r2SCAN+rVV10 run on rhombohedral La2SeCl2 (#166) finished: real part of the dielectric function at 633 nm = 1.2, imaginary part of the dielectric constant at a wavelength of 633 nm = 7.6
r2SCAN run on rhombohedral La3Ni7Pd2 (#166) finished: real part of the dielectric function at 633 nm = 2.2, imaginary part of the dielectric constant at a wavelength of 633 nm = 25
r2SCAN run on hexagonal Cu5As (#189) finished: real part of the dielectric function at 633 nm = -9.8, imaginary part of the dielectric constant at a wavelength of 633 nm = 25
r2SCAN run on monoclinic Y2PdAg6 (#12) finished: real part of the dielectric function at 633 nm = -5.9, imaginary part of the dielectric constant at a wavelength of 633 nm = 13
r2SCAN run on hexagonal LiTbGe (#189) finished: real part of the dielectric function at 633 nm = 11, imaginary part of the dielectric constant at a wavelength of 633 nm = 22
r2SCAN run on tetragonal YAuGa5 (#123) finished: real part of the dielectric function at 633 nm = -4.6, imaginary part of the dielectric constant at a wavelength of 633 nm = 30
r2SCAN+rVV10 run on Ba2Ag3ZnBi4 (P-4m2) finished: real part of the dielectric function at 633 nm = 8.1, imaginary part of the dielectric constant at a wavelength of 633 nm = 17
r2SCAN+rVV10 run on trigonal La3P2Te (#164) finished: real part of the dielectric function at 633 nm = 9.3, imaginary part of the dielectric constant at a wavelength of 633 nm = 2.5
r2SCAN+rVV10 run on NiSe (R-3m) finished: real part of the dielectric function at 633 nm = -12, imaginary part of the dielectric constant at a wavelength of 633 nm = 15
r2SCAN run on rhombohedral YMg2Al9 (#166) finished: real part of the dielectric function at 633 nm = -21, imaginary part of the dielectric constant at a wavelength of 633 nm = 31
r2SCAN+rVV10 run on tetragonal ReOF3 (#136) finished: real part of the dielectric function at 633 nm = 0.59, imaginary part of the dielectric constant at a wavelength of 633 nm = 0.52
r2SCAN run on HfIrAl (P-62m) finished: real part of the dielectric function at 633 nm = 12, imaginary part of the dielectric constant at a wavelength of 633 nm = 18
r2SCAN run on Mg3Pd (Pnma) finished: real part of the dielectric function at 633 nm = -21, imaginary part of the dielectric constant at a wavelength of 633 nm = 10
r2SCAN run on tetragonal CaY3Ag4 (#123) finished: real part of the dielectric function at 633 nm = -4.4, imaginary part of the dielectric constant at a wavelength of 633 nm = 5.0
r2SCAN run on orthorhombic HfNiB4 (#55) finished: real part of the dielectric function at 633 nm = 1.3, imaginary part of the dielectric constant at a wavelength of 633 nm = 15
r2SCAN run on Sc2Au8Zn (Immm) finished: real part of the dielectric function at 633 nm = -7.4, imaginary part of the dielectric constant at a wavelength of 633 nm = 16
r2SCAN run on tetragonal Sr2PtCu3Sb4 (#115) finished: real part of the dielectric function at 633 nm = 1.2, imaginary part of the dielectric constant at a wavelength of 633 nm = 7.4
r2SCAN run on orthorhombic TiRhSi (#62) finished: real part of the dielectric function at 633 nm = 2.5, imaginary part of the dielectric constant at a wavelength of 633 nm = 26
r2SCAN run on hexagonal ScMgZn2 (#194) finished: real part of the dielectric function at 633 nm = -0.79, imaginary part of the dielectric constant at a wavelength of 633 nm = 17
r2SCAN run on orthorhombic Mg2Pt3Al9 (#63) finished: real part of the dielectric function at 633 nm = 3.9, imaginary part of the dielectric constant at a wavelength of 633 nm = 32
r2SCAN run on hexagonal tungsten monophosphide (#187) finished: real part of the dielectric function at 633 nm = 8.1, imaginary part of the dielectric constant at a wavelength of 633 nm = 18
r2SCAN run on Ca5Al2 (R-3m) finished: real part of the dielectric function at 633 nm = -4.9, imaginary part of the dielectric constant at a wavelength of 633 nm = 13
r2SCAN+rVV10 run on rhombohedral Sb2AsTe (#166) finished: real part of the dielectric function at 633 nm = -37, imaginary part of the dielectric constant at a wavelength of 633 nm = 13
r2SCAN run on Y6CN2S3 (C2/m) finished: real part of the dielectric function at 633 nm = 3.1, imaginary part of the dielectric constant at a wavelength of 633 nm = 1.9
r2SCAN run on BaIrSnGe2 (I4mm) finished: real part of the dielectric function at 633 nm = -2.8, imaginary part of the dielectric constant at a wavelength of 633 nm = 11
r2SCAN run on tetragonal Sr2CuAu3Sn4 (#115) finished: real part of the dielectric function at 633 nm = -3.3, imaginary part of the dielectric constant at a wavelength of 633 nm = 10
r2SCAN run on tetragonal NbPt4Be3 (#123) finished: real part of the dielectric function at 633 nm = -2.3, imaginary part of the dielectric constant at a wavelength of 633 nm = 24
r2SCAN run on Rh3In2Se2 (R-3m) finished: real part of the dielectric function at 633 nm = 0.42, imaginary part of the dielectric constant at a wavelength of 633 nm = 14
r2SCAN run on orthorhombic La3Mg4Ga4 (#71) finished: real part of the dielectric function at 633 nm = 1.6, imaginary part of the dielectric constant at a wavelength of 633 nm = 30
r2SCAN run on tetragonal La2Pd4ZnSb3 (#115) finished: real part of the dielectric function at 633 nm = 1.5, imaginary part of the dielectric constant at a wavelength of 633 nm = 14
r2SCAN run on hexagonal La2Pd6Si3 (#189) finished: real part of the dielectric function at 633 nm = -0.55, imaginary part of the dielectric constant at a wavelength of 633 nm = 18
r2SCAN run on orthorhombic ordered BaIn0.5Al0.5 (#44) finished: real part of the dielectric function at 633 nm = 4.3, imaginary part of the dielectric constant at a wavelength of 633 nm = 15